r2SCAN run on Rh atom inserted into amorphous Hf2Si2O5N2, q = +2, ensemble mean over amorphous models, lowest-energy site in each (remark: this method missed its lab check; a learned potential made the glass) finished: shortest Rh–X distance (X = any atom) = 2.08 angstrom
r2SCAN run on Rh interstitial in hydrogenated amorphous silicon carbonitride (a-SiCN:H, 21 at.% H), q = +2, ensemble mean over amorphous models, lowest-energy site in each (remark: this method missed its lab check; the glass is a bond-switching model; the guest binds to a flaw of the glass in some cells; charge or spin leaves the guest in some cells) finished: shortest Rh–X distance (X = any atom) = 1.65 angstrom